Computed values

Within HSE06, a neutral nitrogen vacancy in Sc8C3N in R-3m (pure-element reservoirs, 48-atom supercell) (remark: doubtful: it includes the strain energy of another functional's geometry) is found to have a formation energy of 4.4 eV.
A neutral Rb interstitial in Rb2PdCl3I in Amm2 (28-atom cell, from the pure elements) was studied in PBEsol, where its formation energy equals -1.6 eV.
Within HSE06, a neutral F vacancy (next to 2 Li and 1 Mn) in Li2MnF5 in C2/c (32-atom cell, from the pure elements) is found to have a formation energy of 3.6 eV.
Within PET-OMAD-S (machine-learned potential), a neutral interstitial hydrogen atom in Zr6AuBi2 in P31m (pure-element reservoirs, 27-atom supercell) is found to have a formation energy of -0.8 eV.
A neutral fluorine vacancy in CaCrF6 in R-3 (pure-element reservoirs, 32-atom supercell) was studied in r2SCAN+rVV10 (remark: doubtful: it includes the strain energy of another functional's geometry), where its formation energy equals 3.2 eV.
A neutral Sc-on-Ba antisite (site 1 of 2) in Ba3Sc2BiO9 in P-3m1 (30-atom cell, from the pure elements) was studied in PET-OMAD-S (machine-learned potential), where its formation energy equals -2.0 eV.
Neutral antisite magnesium on the copper sublattice in Ca2Mg2CuP3 in P6_3/mmc (pure-element reservoirs, 48-atom supercell) was studied in HSE06 (remark: doubtful: it includes the strain energy of another functional's geometry), where its formation energy equals 1.2 eV.
Within vdW-DF2, a neutral native lanthanum interstitial in La3Pd in Cmcm (Pd-rich limit, 24-atom supercell) (remark: doubtful: it includes the strain energy of another functional's geometry) is found to have a formation energy of 3.9 eV.